With r2SCAN + spin-orbit coupling, we obtain for tetragonal Fe1 Ir6 Ni1 (P4/mmm, tetragonal) a MCA constant of 1.69 MJ/m³, an E_MCA of 0.58 meV per magnetic atom, an anisotropy field Ba of 18 T, a magnetic hardness parameter κ of 6.16 and an upper bound on (BH)_max of 11 kJ/m³. With r2SCAN + spin-orbit coupling, we obtain for trigonal Fe8 Ir1 Mo3 (P3m1, trigonal) a MCA constant of -3.87 MJ/m³ and an E_MCA of -0.46 meV per magnetic atom. Calculations on rhombohedral Co4 Fe1 (R-3m, rhombohedral) with r2SCAN + spin-orbit coupling yield a MCA constant of -0.40 MJ/m³ and an E_MCA of -0.028 meV per magnetic atom. With r2SCAN + spin-orbit coupling, we obtain for Sc3Fe (Cmcm) a MCA constant of 0.22 MJ/m³ and an E_MCA of 0.12 meV per magnetic atom. With r2SCAN + spin-orbit coupling, we obtain for rhombohedral Cr3 Se8 (R-3, rhombohedral) a MCA constant of 0.60 MJ/m³, an E_MCA of 0.29 meV per magnetic atom, an anisotropy field Ba of 3.7 T, a magnetic hardness parameter κ of 2.15 and an upper bound on (BH)_max of 33 kJ/m³. With r2SCAN + spin-orbit coupling, we obtain for orthorhombic Co1 Fe3 P2 (Pmc2_1, orthorhombic) a MCA constant of 1.04 MJ/m³, an E_MCA of 0.14 meV per magnetic atom, an anisotropy field Ba of 2.9 T, a magnetic hardness parameter κ of 1.27 and an upper bound on (BH)_max of 162 kJ/m³. Calculations on Ba2MnV2O8(OH) (P21/m) with r2SCAN + spin-orbit coupling yield a MCA constant of 0.067 MJ/m³, an E_MCA of 0.086 meV per magnetic atom, an anisotropy field Ba of 0.74 T, a magnetic hardness parameter κ of 1.28 and an upper bound on (BH)_max of 10 kJ/m³. With r2SCAN + spin-orbit coupling, we obtain for tetragonal Co1 Pd1 Pt1 V1 (I-4m2, tetragonal) a MCA constant of -1.60 MJ/m³ and an E_MCA of -0.27 meV per magnetic atom. With r2SCAN + spin-orbit coupling, we obtain for monoclinic Au2 Cu2 Mn1 (C2/m, monoclinic) a MCA constant of 0.72 MJ/m³, an E_MCA of 0.33 meV per magnetic atom and an anisotropy field Ba of 2.7 T. Calculations on tetragonal Co2 Pd1 Rh1 (P4/mmm, tetragonal) with r2SCAN + spin-orbit coupling yield a MCA constant of 0.74 MJ/m³, an E_MCA of 0.12 meV per magnetic atom, an anisotropy field Ba of 1.5 T, a magnetic hardness parameter κ of 0.78 and an upper bound on (BH)_max of 303 kJ/m³. Calculations on orthorhombic Ir3 Pt1 V2 (Cmmm, orthorhombic) with r2SCAN + spin-orbit coupling yield a MCA constant of 2.41 MJ/m³, an E_MCA of 0.63 meV per magnetic atom, an anisotropy field Ba of 29 T, a magnetic hardness parameter κ of 8.42 and an upper bound on (BH)_max of 9 kJ/m³. With r2SCAN + spin-orbit coupling, we obtain for Ni2Pd3Zn (Cmmm) a MCA constant of 0.53 MJ/m³, an E_MCA of 0.13 meV per magnetic atom, an anisotropy field Ba of 4.1 T, a magnetic hardness parameter κ of 2.52 and an upper bound on (BH)_max of 21 kJ/m³. With r2SCAN + spin-orbit coupling, we obtain for HfNb3Co8 (R3m) a MCA constant of -0.34 MJ/m³ and an E_MCA of -0.042 meV per magnetic atom. Calculations on tetragonal Au3 Mn1 (P4/mmm, tetragonal) with r2SCAN + spin-orbit coupling yield a MCA constant of -1.15 MJ/m³ and an E_MCA of -0.49 meV per magnetic atom. Calculations on tetragonal F8 Mn1 Sr1 Zn2 (I-4, tetragonal) with r2SCAN + spin-orbit coupling yield a MCA constant of -0.011 MJ/m³ and an E_MCA of -0.010 meV per magnetic atom. Calculations on Ni3Pt (C2/m) with r2SCAN + spin-orbit coupling yield a MCA constant of 2.51 MJ/m³, an E_MCA of 0.25 meV per magnetic atom, an anisotropy field Ba of 9.8 T, a magnetic hardness parameter κ of 2.76 and an upper bound on (BH)_max of 82 kJ/m³. With r2SCAN + spin-orbit coupling, we obtain for rhombohedral Cr1 Fe3 Hf2 (R-3m, rhombohedral) a MCA constant of 1.47 MJ/m³ and an E_MCA of 0.20 meV per magnetic atom. Calculations on orthorhombic Co4 Hf3 Sc1 (Pmmm, orthorhombic) with r2SCAN + spin-orbit coupling yield a MCA constant of 0.070 MJ/m³ and an E_MCA of 0.014 meV per magnetic atom. With r2SCAN + spin-orbit coupling, we obtain for MgMnIr2 (P4/mmm) a MCA constant of 2.40 MJ/m³ and an E_MCA of 0.84 meV per magnetic atom. Calculations on tetragonal Ba2 O6 Ta1 V1 (I4/mmm, tetragonal) with r2SCAN + spin-orbit coupling yield a MCA constant of -0.43 MJ/m³ and an E_MCA of -0.36 meV per magnetic atom. Calculations on trigonal Br9 Cs3 Mn2 Sn1 (P-3m1, trigonal) with r2SCAN + spin-orbit coupling yield a MCA constant of -0.0007 MJ/m³ and an E_MCA of -0.0011 meV per magnetic atom. With r2SCAN + spin-orbit coupling, we obtain for tetragonal Fe1 Ir1 Zr4 (I422, tetragonal) a MCA constant of 1.29 MJ/m³ and an E_MCA of 0.96 meV per magnetic atom. With r2SCAN + spin-orbit coupling, we obtain for Nb2Fe3Ga (P63/mmc) a MCA constant of 0.97 MJ/m³ and an E_MCA of 0.17 meV per magnetic atom. With r2SCAN + spin-orbit coupling, we obtain for Mn3IrTe8 (R-3m) a MCA constant of 1.19 MJ/m³, an E_MCA of 0.79 meV per magnetic atom, an anisotropy field Ba of 9.4 T, a magnetic hardness parameter κ of 3.84 and an upper bound on (BH)_max of 20 kJ/m³.